Within r2SCAN meta-GGA, the oxygen vacancy (VO) in rock-salt magnesia (charge 0) (remark: such values missed their lab check, which had only other elements; the frozen core may make Mg's shifts 10 to 20% too large) is found to have an initial-state Mg 2p binding-energy shift from the perfect crystal (mean over 6 atoms 2.1 Å from the defect's centre) of 0.01 eV.